Formula; Symmetry; Method; Lowest zone-centre optic mode frequency (negative when imaginary) [1/cm]
NiCu₂Al; P3m1; MACE-MPA-0 (machine-learned potential); 91.94